DFT results

## Pr2MgGe2 [P4/mbm]
r2SCAN results
stiffness coefficient c11: 106 GPa
stiffness coefficient c12: 42.8 GPa
stiffness coefficient c13: 50.1 GPa
stiffness coefficient c33: 124 GPa
stiffness coefficient c44: 71.2 GPa
stiffness coefficient c66: 59.5 GPa

## BaMg4Sn2 [P42/mnm, tetragonal]
r2SCAN results
zz component of the Ba electric-field-gradient tensor in its principal axis system: -2.67 ×10²¹ V/m²
quadrupole asymmetry parameter for barium: 0.35
Ba quadrupolar coupling constant C_Q (absolute value): 15.3 MHz
highest NQR transition frequency for Ba: 7.79 MHz
zz component of the Mg electric-field-gradient tensor in its principal axis system: 0.66 ×10²¹ V/m²
quadrupole asymmetry parameter for magnesium: 0.29